- monoclinic Au4In3SnSb4 (Cm), neutral In vacancy (next to 4 Au, 3 Sb and 3 Sn), 36 atoms/cell: DFT-r2SCAN avg. 1NN radial relaxation around the defect (+ outward, − inward) -0.059 angstrom, maximum host-atom displacement 0.190 angstrom